Computed values

The reaction Ru(PhEt)(Et-chd·H)* + H2 → RuH(PhEt)* + Et-chd·H2 on O-Ru(PhEt)(Et-chd·H)* on a-SiO2 (4.1 OH per nm²), formed by reaction of Ru(PhEt)(Et-chd) with O-H* (10 Pa gas pressure, 1.45 nm² cell) was studied in transition-state theory on r2SCAN+rVV10 (remark: not checked against measurements; a higher saddle may lie on the way; a lower path may exist; one patch of a glass that a learned potential made; the precursor's own reaction is doubtful; the slab has a lower form), where its Arrhenius activation energy of the reaction from the adsorbed state (250 °C) equals 0.72 eV, its log10 of the prefactor of the reaction from the adsorbed state in s⁻¹ (250 °C) equals 11.6, its log10 of the rate constant of the reaction from the adsorbed state in s⁻¹ (250 °C) equals 4.6, its log10 of the reverse rate constant in s⁻¹ (250 °C) equals 2.7 and its log10 of the reaction probability per collision (250 °C) equals -8.7. Within transition-state theory on ωB97M-V//r2SCAN+rVV10, the reaction O-H* + AlMe2(OiPr) → O-AlMe2* + iPrOH (AlMe2(OiPr) = isopropoxodimethylaluminium) at a full inhibitor layer of acetic acid (bound by AcOH + OH* → C2H3O2* + H2O; 5.4 per nm²) on amorphous Al2O3 with 7.2×10¹⁴ OH/cm² (10 Pa gas pressure, 1.11 nm² cell) (remark: not checked against measurements; one patch of a glass that a learned potential made; the reference layer relaxed to a lower form; the slab has a lower form; with estimated vibrations) is found to have a Arrhenius activation energy of the reaction from the adsorbed state (250 °C) of 2.22 eV, a log10 of the rate constant of the reaction from the adsorbed state in s⁻¹ (250 °C) of -8.3, a log10 of the reverse rate constant in s⁻¹ (250 °C) of 6.6 and a log10 of the reaction probability per collision (250 °C) of -17.0. Within transition-state theory on HSE06-D3(BJ)//r2SCAN+rVV10, the reaction N-H* + Ru(EtCp)(dmpd) → N-Ru(EtCp)* + Hdmpd (Ru(EtCp)(dmpd) = (2,4-dimethylpentadienyl)(ethylcyclopentadienyl)ruthenium) at a full inhibitor layer of butanal (bound by butanal → C4H8O*; 0.9 per nm²) on amorphous Si3N4 surface with 4.3 NH2 nm⁻² and 4.3 NH nm⁻² (10 Pa gas pressure, 1.16 nm² cell) (remark: not checked against measurements; crowded by its periodic images; from a constrained structure, not a true saddle; its edge-sharing tetrahedra may be unusually reactive; one patch of a glass that a learned potential made; the slab has a lower form; with estimated vibrations) is found to have a Arrhenius activation energy of the reaction from the adsorbed state (250 °C) of 1.73 eV and a log10 of the rate constant of the reaction from the adsorbed state in s⁻¹ (250 °C) of -2.4. Within transition-state theory on r2SCAN+rVV10, the reaction HfCl4 → HfCl3* + Cl* at a full inhibitor layer of butanethiol (bound by BuSH → C4H9S* + ½ H2; 5.7 per nm²) on Ru(0001) (clean surface) (10 Pa gas pressure, 1.57 nm² cell) (remark: not checked against measurements; from a constrained structure, not a true saddle; the inhibitors move aside, over an unknown barrier; the top may be a constrained point on the way into the layer; with estimated vibrations) is found to have a Arrhenius activation energy of the reaction from the adsorbed state (250 °C) of 2.00 eV, a log10 of the prefactor of the reaction from the adsorbed state in s⁻¹ (250 °C) of 12.1, a log10 of the rate constant of the reaction from the adsorbed state in s⁻¹ (250 °C) of -7.2, a log10 of the reverse rate constant in s⁻¹ (250 °C) of 4.7 and a log10 of the forward rate per site in s⁻¹, ignoring the reverse reaction (250 °C) of -17.0.